{"compound": "chalcopyrite magnesium silicon diphosphide", "space_group": "I-42d", "system": "Re_Mg center, 1 in 16", "method": "r2SCAN+D3(BJ)", "ΔE_sub [eV]": 3.59}
{"compound": "orthorhombic barium metasilicate (001) surface", "system": "12.4 Å film", "method": "HSE", "calculated smallest valence-to-conduction band gap at the same k-point [eV]": 5.351}